Computed values

[r2SCAN+U] RbNa2CrO4 [I-42m]: min ω_opt(Γ) = 108 cm^-1
[r2SCAN] Zr3GeO [Cmcm, orthorhombic]: Drude plasma frequency calculated with r2SCAN = 3.01 eV, r2SCAN resistivity of a square wire of width 8 nm at room temperature = 47.8 μΩ-cm, phonon contribution to the resistivity at 77 K (Ziman formula, r2SCAN meta-GGA) = 4.98 μΩ-cm, electron transport lifetime τtr at room temperature (Drude model, r2SCAN) = 13.0 fs, phonon-limited TCR at room temperature = 0.388 % per K, resistivity ratio of the least conductive to the most conductive direction at the r2SCAN level = 3.14
[r2SCAN] PdPtTe3 [R-3m]: magnetic moment = 0.00 μ_B/atom
[AMSET, without screening, in r2SCAN with spin-orbit coupling] Cu2SiS3 [Cmc2_1, orthorhombic], temperature: 600, carriers: holes, doping: 19: hole mobility at 600 K (AMSET) = 29 cm²/(V s), Seebeck coefficient calculated with AMSET at 600 K and a hole concentration of 10¹⁹ cm⁻³ = 420 uV/K, maximum p-type power factor at 600 K from AMSET = 12.8 μW/(cm K²)
[GW (G0W0@r2SCAN)] yttrium bismuth selenide (YBiSe3) [R3m, rhombohedral], start: r²SCAN: calculated energy band gap = 1.74 eV
[rev-vdW-DF2] Ta3WTe2S6 [Imm2, orthorhombic]: density = 7.75 g/cc, ΔE vs. competing phases = 69 meV atom⁻¹, Fermi-level density of states = 0.59 per eV per atom
[r2SCAN] KFe2S3 [Cmcm]: density = 2.97 g/cc, ΔE vs. competing phases = -32 meV atom⁻¹, cohesive energy = 4.08 eV per atom; vs experiment: density = 3.04 g/cm³ (rasvumite, from X-ray cell)
[PBEsol] Y3Rh4Hg [R-3m], (10-11) surface: E_vac − EF = 3.73 eV